We ran hybrid DFT (HSE06) on C interstitial near the interface of SiO2 on the (0001) and (000-1) faces of 4H-SiC, model 3 (0.9 Å into the amorphous SiO2 from interface 1, the Si face, (0001), of 4H-SiC against SiO2, bonded to 1 C + 1 H at charge +2, bonded to 1 C + 1 H + 1 Si at charge -2) (remark: one site in one model; the defect moves or rebonds away from this site) and found that its net spin moment (charge state -2) is 0.00 μB, its length of the C atom's shortest bond, to H (charge state -2) is 1.075 Å and its intrinsic atomic orbital (IAO) charge of the C atom (charge state -2) is -0.68 e.